crystal	symmetry	system	theory	remark	result
the aqueous cleavage of the Si-N bond of Si(NH2)-NH at a corner of the cage Si4(NH)6, whose other corners bear H (a cluster model of silicon nitride) by F⁻	-	3 further explicit waters, etchant at 1 mol/L, associative path	ωB97M-V/SMD//B3LYP-D4	this method missed its lab check	complexation free energy at 25 °C (reactant complex minus separated reactants) 29.6 kJ/mol; free energy of the Si–F bond-forming transition state TS1 relative to the isolated reactants at 25 °C 55.4 kJ/mol; Gibbs free energy of the first intermediate (adduct) relative to the separated reactants at 25 °C 37.3 kJ/mol; relative free energy of the second transition structure (H transfer) at 25 °C, with the sum of the isolated reactants set to zero 53.7 kJ/mol; free energy of intermediate 2 (an adduct) with respect to the isolated reactants at 25 °C 43.5 kJ/mol; free energy of adduct intermediate IM3 with respect to the isolated reactants at 25 °C 41.7 kJ/mol
Dy2O3	Ia-3	N on O's site	G0W0@r²SCAN + r²SCAN relaxation energies	the host's gap may be too narrow; not converged with the cell's size; not checked against measurements; 4f levels left out	E(0/-) - E_VBM 2.60 eV
gaseous Ag(hfac)(C2H4)	-	hfac: hexafluoroacetylacetonato	PBE0-D3(BJ)	-	dipole moment of the molecule, μ 5.73 D; HOMO eigenvalue -7.29 eV; theoretical HOMO-LUMO separation 5.18 eV; ZPVE 316.3 kJ/mol; molar entropy under standard conditions of pressure, 298 K 550 J/(mol K); ω of the strongest IR band (harmonic) 1188 cm-1
B interstitial solute at the Sigma 5 (310) symmetric tilt grain boundary with tilt axis [001] in CsCl-type NiAl	-	solute coverage of one atom per 0.78 nm²	RPBE	not checked against measurements	change in Griffith work of interfacial separation per solute atom (Rice-Wang, negative if embrittling), solute at the energetically preferred site on either fracture surface 0.29 eV
gas-phase dissociation Co(CO)(NO)(CNMe) → Co(CO)(CNMe) + NO	-	CNMe: methyl isocyanide	B2GP-PLYP-D3(BJ)//ωB97X-D3(BJ)	not checked against measurements; the double hybrid and the other functionals disagree; spin-contaminated	D_0 0.61 eV
polar orthorhombic (Pca21) Hf0.5Zr0.5O2 with Ti on 3.12% of the cation sites	-	stress-free, one quasi-random Zr16Hf15TiO64 cell	r²SCAN+rVV10	-	Ti effective coordination number 5.9; average bond length of Ti 2.019 angstrom; Hf effective coordination number 6.8; average bond length of Hf 2.132 angstrom; Zr effective coordination number 6.8; average bond length of Zr 2.144 angstrom
surface-fluorinated α-Al2O3(0001), 15.3 F nm⁻²	-	ligand transfer F* + AlCl(CH3)2 → Cl* + AlF(CH3)2, which hands Cl to a top Al atom (originally bonded to 3 O and 3 F; already with 1 Cl in place of as many F), cell area 1.37 nm²	RPBE//r²SCAN+rVV10	not checked against measurements	E_ads before reaction (negative = bound) 0.26 eV; energy of reaction from isolated reactants to desorbed products, with the surface in its most stable structure found 1.29 eV
CH3CH* → CH3* + CH* on Rh(111)	-	-	rev-vdW-DF2	not checked against measurements	ΔE_rxn (species adsorbed separately) -0.18 eV